Calculations on free-standing 2H-WS2 monolayer with Si at the S site with r²SCAN+rVV10 (remark: such values missed their lab check) yield a (+1/0) CTL above the VBM of -0.24 eV, a (+1/0) CTL below the CBM of 2.21 eV, a vacuum-aligned ε(+1/0) of -6.19 eV, a (0/-1) CTL above the VBM of 0.74 eV, a (0/-1) CTL below the CBM of 1.23 eV and a vacuum-aligned ε(0/-1) of -5.21 eV.

With HSE06, we obtain for P on Si's site next to interstitial O in alpha-quartz SiO2 in P3221 (charge 0, spin 1/2, about C2 symmetry, nucleus: Si with 4 O at 1.60 to 1.64 Å, 4.04 Å from the atom with the most spin, mean of 2 alike) (remark: the isotropic part lacks core polarization) a ²⁹Si principal hyperfine coupling constant (smallest in magnitude) of -0.18 MHz, a median-magnitude eigenvalue of A(²⁹Si) of 0.45 MHz and a largest-magnitude principal value of the ²⁹Si hyperfine tensor of 0.56 MHz.

With LAK on r²SCAN geometries, we obtain for GaN (space group P6_3mc) doped with 9.2×10²⁰ cm⁻³ of Mg replacing 2.08% of the Ga atoms (periodically doped with neutral impurities, r2SCAN cell parameters from before doping, excluding SOC) (remark: not checked against measurements) a ratio of free-hole concentration to dopant concentration of 1.

Calculations on an extra Co atom in amorphous CaMgSi2O6 (charge +1, Fermi level at mid-gap, mean over cells' lowest sites) with PBEsol on r²SCAN geometries (remark: not checked against measurements; a learned potential made the glass; the glass settled further in some cells) yield a formation energy in the Co-rich limit (bulk Co reference) of 2.39 eV and a solution energy relative to a free cobalt atom of -3.43 eV.